Simulation summary

Task: estimate the BEEF-vdW result for the Pt3Cu2(10-10) surface (P-3m1) (9.4 Å thin film).
Answer: density of states within about 0.2 eV of the Fermi level 0.913 states/eV per atom

Task: estimate the optB88-vdW result for the (11-20) surface of TiTaC (P3m1) (6.1 Å film).
Answer: density of states within about 0.2 eV of the Fermi level 0.809 states/eV per atom

Task: estimate the HSE06 result for the Hf2ZrIn3(010) surface (Cmmm) (13.1 Å thin film).
Answer: density of states within about 0.2 eV of the Fermi level 0.525 states/eV per atom

Task: estimate the HSE06 result for a (110) film of NbMo (thickness ≈ 9 Å, W substituted for the outermost Nb) (remark: doubtful).
Answer: density of states within about 0.2 eV of the Fermi level 0.494 states/eV per atom

Q: What does r2SCAN give for the MgGa2(0001) surface (P63/mmc) (6.8 Å thin film) (remark: doubtful: the cells may differ in a second way, such as a distortion that only some of them made, so their differences needn't come from the stated change)?
A: The density of states within about 0.2 eV of the Fermi level is 0.353 states/eV per atom.

Q: What does LDA give for PdTi2Ge2 (P4/mbm)?
A: The density of states within about 0.2 eV of the Fermi level is 0.682 states/eV per atom.

Task: estimate the BLYP result for La2NBi (P4/nmm).
Answer: density of states within about 0.2 eV of the Fermi level 0.136 states/eV per atom

Q: What does HSE06 give for the ordered Hf0.5Ti1.5CN(110) surface (P4mm) (10.9 Å thin film)?
A: The density of states within about 0.2 eV of the Fermi level is 0.192 states/eV per atom.

Task: estimate the LDA result for HfPdZn4 (P4/mmm).
Answer: density of states within about 0.2 eV of the Fermi level 0.461 states/eV per atom

Q: What does r²SCAN+D3(BJ) give for the GeSiC(100) surface (I-4m2) (10.0 Å thin film)?
A: The density of states within about 0.2 eV of the Fermi level is 0.165 states/eV per atom.

Q: What does LDA (VWN) give for the Au2AgAl(110) surface (P4/mmm) (4.4 Å thin film)?
A: The density of states within about 0.2 eV of the Fermi level is 0.514 states/eV per atom.

Q: What does HISS+SOC give for the ordered Hf0.5Zr0.5B2(11-20) surface (P6/mmm) (9.4 Å thin film)?
A: The density of states within about 0.2 eV of the Fermi level is 0.319 states/eV per atom.

Q: What does HSE06 give for the V9Ir(100) surface (C2/m) (18.0 Å thin film)?
A: The density of states within about 0.2 eV of the Fermi level is 0.840 states/eV per atom.

Task: estimate the HSE06 result for MnFe4 (R-3m).
Answer: density of states within about 0.2 eV of the Fermi level 0.327 states/eV per atom, spin polarisation near the Fermi level -42.12 % and largest spin moment on one atom 3.541 μB

Q: What does r²SCAN+SOC give for the SrCuGaN(100) surface (P4/nmm) (15.0 Å thin film)?
A: The density of states within about 0.2 eV of the Fermi level is 0.322 states/eV per atom.

Q: What does LDA give for a (110) film of WIr2Al (with a thickness of about 10 Å)?
A: The density of states within about 0.2 eV of the Fermi level is 0.657 states/eV per atom.

Q: What does r²SCAN+D3(BJ) give for Hf2VS4Te2 (C2/m) (remark: doubtful)?
A: The density of states within about 0.2 eV of the Fermi level is 0.293 states/eV per atom.

Q: What does LDA give for BaNi2Ge (P63/mmc)?
A: The density of states within about 0.2 eV of the Fermi level is 0.814 states/eV per atom.

Task: estimate the r2SCAN result for the CaRuGa2(001) surface (Pnma) (8.8 Å thin film).
Answer: density of states within about 0.2 eV of the Fermi level 0.550 states/eV per atom

Q: What does HSE06 give for a (001) film of Ir2Rh (about 11 Å thick, with Co for the outermost Rh)?
A: The density of states within about 0.2 eV of the Fermi level is 0.781 states/eV per atom, the spin polarisation near the Fermi level is 1.28 % and the largest spin moment on one atom is 2.284 μB.

Task: estimate the LDA+SOC result for RhIn2 (Fm-3m).
Answer: density of states within about 0.2 eV of the Fermi level 0.528 states/eV per atom and mean Fermi velocity 8.166 10⁵ m/s

Task: estimate the r2SCAN result for the HfTi4MoN6(100) surface (C2/m) (4.5 Å thin film).
Answer: density of states within about 0.2 eV of the Fermi level 0.500 states/eV per atom

Q: What does r²SCAN+rVV10 give for Fe2PtNi (I4/mmm)?
A: The density of states within about 0.2 eV of the Fermi level is 0.602 states/eV per atom, the mean Fermi velocity is 4.973 10⁵ m/s, the spin polarisation near the Fermi level is -55.01 % and the largest spin moment on one atom is 3.114 μB.

Task: estimate the optB88-vdW result for a (11-20) film of ScInAl (with a thickness of about 14 Å).
Answer: density of states within about 0.2 eV of the Fermi level 0.523 states/eV per atom